the isolated neutral Fe–Pd diatomic system (lowest electronic state found, head-on collision, vs. center-of-mass energy) was studied in scalar-relativistic LDA (remark: not checked against measurements), where its classical turning point at 1 eV equals 1.654 Å, its classical turning point at 3 eV equals 1.591 Å, its classical turning point at 10 eV equals 1.452 Å, its classical turning point at 30 eV equals 1.262 Å, its classical turning point at 100 eV equals 1.023 Å and its classical turning point at 300 eV equals 0.808 Å.